Calculated properties

Calculations on rhombohedral Ce₃Cm₅N₈ [R-3m] with r²SCAN yield a formation enthalpy with spin-orbit coupling of -1.624 eV per atom and a Fermi-level density of states g(E_F) in the presence of SOC of 0.44 per eV per atom.
Calculations on tetragonal BaPt₂Cd₄ [P4₂/mnm] with r²SCAN yield a barium 5p occupation number per atom of 6.0, an occupied Ba 5p band centre relative to E_F of -13.62 eV, a platinum 5d occupation number per atom of 9.5, an occupied Pt 5d band centre relative to E_F of -2.75 eV, a cadmium 4d occupation number per atom of 10 and an occupied Cd 4d band centre relative to E_F of -9.11 eV.
Calculations on monoclinic Ca₄MgRh [C2/c] with r²SCAN yield a rhodium 4d occupation number per atom of 9.0 and an occupied Rh 4d band centre relative to E_F of -1.94 eV.
Calculations on tetragonal BaAu₂GaGe [I-4m2] with r²SCAN yield a CIELAB lightness L* of 81, a CIELAB a* of 4, a b* of -5 and a C*_ab of 6.
Calculations on triclinic Bi₄Cu₃V₂O₁₄ [P-1] with r²SCAN yield a formation energy of -1.59 eV per atom.
With r2SCAN shifted to the HSE06 gap, we obtain for triclinic Li₅Ca₉(BO₃)₇F₂ [P1] a refractive index (589 nm, nearly ⊥ bc plane) of 1.61, a refractive index for 589 nm light polarised at an angle of 17° to the b-axis of 1.66 and a n (λ = 589 nm, E at 47° to c) of 1.66.
With r²SCAN, we obtain for tetragonal Mg₂Pt₈As [P4/mmm] a ρλ product along the least favorable axis of 12.8 ×10⁻¹⁶ Ω m².
Calculations on orthorhombic Y₂ZnIn₂ [Amm2] with r²SCAN yield a plasma frequency ω_p of 4.09 eV, a √⟨v_F²⟩ of 5.04 ×10⁵ m/s, a ρλ of 16.2 ×10⁻¹⁶ Ω m², a plasma frequency along the direction where it is lowest of 3.38 eV, an ω_p,max of 4.96 eV and a resistivity scaling figure of merit ρλ for the best axis of 12.2 ×10⁻¹⁶ Ω m².